C in Fd-3m, Be on C's site next to N on C's site, charge +1, spin 1, about C3v symmetry, nucleus: C with 4 C at 1.54 to 1.55 Å, 2.43 Å from the atom with the most spin, mean of 6 alike by PBEsol on HSE06 geometries -> A_iso(¹³C) 4.63 MHz, b(¹³C) (where A∥ = a + 2b) 2.06 MHz, spin-up minus spin-down electron count in the atom's Voronoi cell 0.031 electrons
4H-SiC, vanadium dopant on a silicon site next to a fluorine dopant on a carbon site, 4H polytype, charge +2, spin 1, on the hexagonal site of C and the quasi-cubic site of Si, about C1 symmetry, nucleus: C with 3 Si at 1.85 to 1.86 Å and 1 V at 1.99 Å, 1.99 Å from the atom with the most spin by r²SCAN on HSE06 geometries (remark: in a test radical the isotropic part was over 25% off the all-electron value) -> A_iso(¹³C) -13.6 MHz, b(¹³C) (where A∥ = a + 2b) 0.21 MHz